Formula, Space group, Case, Theory, Remark, "Q_eff for Rh vacancy-mediated diffusion, ∥ b, 300 °C (E_f + E_m) [eV]", "Total effective activation energy Q_b for diffusion parallel to the b axis by the Si antisite/vacancy defect pair at 300 °C, sum of formation and migration terms [eV]", "Effective Arrhenius activation energy at 300 °C for interstitial diffusion of Rh along [010], defect formation included [eV]", "Effective Arrhenius activation energy at 300 °C for interstitial diffusion of Si along [010], defect formation included [eV]"
Rh2Si, Pnma, 0.2 at.% excess Si, PBEsol + dilute-defect thermodynamics, the same calculation in r2SCAN missed its lab check on diffusion in compounds, 1.68, 1.47, 5.50, 2.61